crystal & system & theory & bond length Hf-Cl [Å] \\
\hline
gaseous hafnium tetrachloride (HfCl4) & Hf atom (bonded to 4 Cl), isolated molecule & r²SCAN+rVV10 & 2.30 \\